When RaCo2(PO4)2 (space group R-3) is calculated with r2SCAN+U, the sizes of spin moments (with spin-orbit coupling, Co) is 2.63 μB and the net spin moment (with spin-orbit coupling) is 5.99 μB per formula unit.
We ran r2SCAN+rVV10 on monoclinic MnIrSb6 (space group C2/m, #12) and found that its sizes of spin moments (with spin-orbit coupling, Mn) is 3.28 μB.
We ran r2SCAN+rVV10 on rhombohedral Rb3Sc3PaS8 (space group R-3m, #166) and found that its sizes of spin moments (with spin-orbit coupling, Pa) is 0.75 μB and its net spin moment (with spin-orbit coupling) is 0.92 μB per formula unit.
When orthorhombic Eu2BiS4 (space group Pnma, #62) is calculated with r²SCAN, the sizes of spin moments (with spin-orbit coupling, Eu) is 6.50 μB and the net spin moment (with spin-orbit coupling) is 12.95 μB per formula unit.
We ran r²SCAN on orthorhombic Eu5Pt4 (space group Pnma, #62) and found that its sizes of spin moments (with spin-orbit coupling, Eu) is 6.71 μB and its net spin moment (with spin-orbit coupling) is 34.80 μB per formula unit.
When trigonal NpCm2O6 (space group P-3m1, #164) is calculated with r²SCAN, the sizes of spin moments (with spin-orbit coupling, Np) is 0.87 μB and the sizes of spin moments (with spin-orbit coupling, Cm) is 6.13 μB.
We ran r²SCAN on orthorhombic Hf6Fe5Ni (space group Immm, #71) and found that its sizes of spin moments (with spin-orbit coupling, Ni) is 0.45 μB.
When trigonal AcCoRuO6 (space group P312, #149) is calculated with r2SCAN+U, the sizes of spin moments (with spin-orbit coupling, Ru) is 1.14 μB and the net spin moment (with spin-orbit coupling) is 1.99 μB per formula unit.